Calculated properties

Formula  Space group  Method  Result
La₈Ir₃PTe₄  R3̄m  r²SCAN+rVV10  principal EFG component V_zz at the P site 0.83 ×10²¹ V/m²; phosphorus electric field gradient (EFG) asymmetry parameter 0.00
Na₂MnNp₂S₆  C2/m  DFT-r2SCAN  magnitude of the Mn spin magnetic moment with spin-orbit coupling 4.36 μ_B; magnitude of the Np spin magnetic moment with spin-orbit coupling 2.75 μ_B
Y₄PdPt₃  Pm  DFT-r2SCAN  mean imaginary part of the interband dielectric function from 800 to 2500 nm 33
Cu₂CrBr₆  C2/c  r²SCAN+U+rVV10  copper site moment -0.25 μ_B; chromium site moment 2.91 μ_B
Sr3Pd2Cu4  C2/m  DFT-r2SCAN  shortest Cu–Cu bond length 2.39 angstrom; minimum Pd–Cu interatomic distance 2.51 angstrom; minimum Sr–Cu interatomic distance 3.22 angstrom
AgMnTe₂  P1  r²SCAN+rVV10  Fermi-level spin polarization 3 %
PdPt₂Cu₂  Cmmm  DFT-r2SCAN  imaginary part of the interband dielectric function at 0.5 eV 94; imaginary part of the interband dielectric function at 0.75 eV 63; imaginary part of the interband dielectric function at 1 eV 45; imaginary part of the interband dielectric function at 1.25 eV 33; imaginary part of the interband dielectric function at 1.5 eV 25; imaginary part of the interband dielectric function at 2 eV 17
Zr₃Zn₂In  P4/mmm  DFT-r2SCAN  V/N 19.5 Å³/atom
MnPt₃Zn  C2/c  DFT-r2SCAN  highest spin moment in any atom-centred sphere 3.96 μ_B
YAcW₂N₆  C2/c  DFT-r2SCAN  mean atoms-in-molecules (AIM) basin volume for Y 12.9 Å^3; mean atoms-in-molecules (AIM) basin volume for Ac 22.3 Å^3; mean atoms-in-molecules (AIM) basin volume for W 12.3 Å^3; mean atoms-in-molecules (AIM) basin volume for N 16.5 Å^3
Cu5Zn6  Immm  DFT-r2SCAN  reflectivity for light of wavelength 450 nm 45 %; reflectivity for light of wavelength 550 nm 83 %; reflectivity for light of wavelength 633 nm 89 %; reflectivity for light of wavelength 650 nm 89 %
CsRbMgSn  Amm2  r²SCAN shifted to the HSE06 gap  long-wavelength refractive index 3.18; electronic dielectric constant 10.1; refractive index at 589 nm 3.30; static electronic birefringence 0.587; birefringence at 589 nm 1.575; absorption threshold for vertical transitions at α = 1 μm⁻¹ 0.90 eV
MgW₄O₁₂  P1  r²SCAN+U  heat of formation -2.24 eV per atom
SrRu₂BP  I4mm  DFT-r2SCAN  reflectivity for light of wavelength 450 nm 37 %; reflectivity for light of wavelength 550 nm 39 %; reflectivity for light of wavelength 633 nm 38 %; reflectivity for light of wavelength 650 nm 37 %
C₁₀H₈Cl₂Cu₂N₂  P2₁/c  r²SCAN+rVV10 shifted to the HSE06 gap  theoretical absorption onset relative to the band gap 0.30 eV; absorption threshold for vertical transitions at α = 10 μm⁻¹ 2.27 eV; linear absorption coefficient (direct transitions, 589 nm) 0.00 per μm; ideal solar cell efficiency η (thickness L = 0.5 μm, direct absorption) 14.4 %
chalcopyrite InGaP2  I-42d  DFT-r2SCAN  mean atoms-in-molecules (AIM) basin volume for In 21.0 Å^3; mean atoms-in-molecules (AIM) basin volume for Ga 15.1 Å^3; mean atoms-in-molecules (AIM) basin volume for P 27.6 Å^3
CsTlY₂S₄  P6̄m2  r²SCAN+rVV10  energy separation between the two highest valence bands 0.53 eV
CaLa₂Zn₂  Cmcm  DFT-r2SCAN  bare intraband plasma frequency ħω_p 2.64 eV; minimum Drude plasma frequency over polarization directions 2.21 eV; lowest plasmon excitation energy 11.35 eV; −ε_1/ε_2 at 633 nm 0.50; solar absorptance at zero transmittance 34 %; daylight transmittance of a 10 nm film 26 %
FrRh5S8  C2/m  DFT-r2SCAN  heat of formation -0.69 eV per atom
LaPt₄Ga₆  P6̄m2  DFT-r2SCAN  theoretical band gap 0.00 eV
Nb₄FeRu₅  C2/m  DFT-r2SCAN  principal EFG component V_zz at the Fe site 2.39 ×10²¹ V/m²; iron electric field gradient (EFG) asymmetry parameter 0.65
K₃NiPd₃O₈  C2/m  DFT-HSE06  theoretical min. direct gap 2.30 eV
Cu₃Ag  P1̄  DFT-r2SCAN  principal EFG component V_zz at the Ag site -0.45 ×10²¹ V/m²; silver electric field gradient (EFG) asymmetry parameter 0.50
C₈H₆Br₂I₃S₆  Cmcm  r²SCAN+rVV10  V/N 18.8 Å³/atom
MgCdZn₂S₄  I4̄2m  DFT-r2SCAN  mean atoms-in-molecules (AIM) basin volume for Mg 6.3 Å^3; mean atoms-in-molecules (AIM) basin volume for Cd 20.1 Å^3; mean atoms-in-molecules (AIM) basin volume for Zn 13.5 Å^3; mean atoms-in-molecules (AIM) basin volume for S 30.0 Å^3
MgPd₂Au  Fm3̄m  DFT-r2SCAN  g(E_F) 0.20 per eV per atom
PtAu2Zn4  Cmmm  DFT-r2SCAN  V/N 16.3 Å³/atom
Ca₂Ag₂F₇  C2/m  DFT-r2SCAN  heat of formation -2.75 eV per atom
BiIrF₈  P2₁/m  r²SCAN+rVV10  bulk elastic modulus 35 GPa
AgAlGe₂O₆  C2/c  DFT-r2SCAN  average partial charge on silver by Bader partitioning 0.68 e; average partial charge on aluminum by Bader partitioning 2.58 e; average partial charge on germanium by Bader partitioning 2.55 e; average partial charge on oxygen by Bader partitioning -1.40 e
HfMnAs₂  P3̄m1  DFT-r2SCAN  5d orbital population per Hf atom (occupied states) 3.1; 3d orbital population per Mn atom (occupied states) 5.4; manganese 3d band centre (filled states only, Fermi level at zero) -3.64 eV; 4s orbital population per As atom (occupied states) 1.6; arsenic 4s band centre (filled states only, Fermi level at zero) -11.66 eV; 4p orbital population per As atom (occupied states) 4.0
CdPuF₆  R3̄m  r²SCAN+U  2p orbital population per F atom (occupied states) 5.6; occupied F 2p band centre relative to the VBM -3.02 eV